First-principles data

crystal & symmetry & case & theory & remark & result \\
\hline
TaCl5 on W(110) bearing a (2×1) half layer of O at threefold sites & - & coverage 0.88 per nm², reacted: split into TaCl3 (on O and W) and 2 × Cl (on W), 2 Ta-Cl bonds opened & r2SCAN+rVV10 & not checked against measurements; other products may be lower & reactive chemisorption energy, gas-phase reference (negative = exothermic) -3.07 eV \\
beta-Si3N4 & P6_3/m & interstitial O atom neighboring P on the Si site, total spin moment of 1 μB in the -2 charge state and 0 μB in the -3 charge state, with a metastable structure in the -3 charge state & r²SCAN & one charge is never the lowest (negative U) & configuration coordinate displacement ΔQ for the -2/-3 transition 8.49 amu^½ Å; maximum atomic displacement between charge states -2 and -3 1.18 Å \\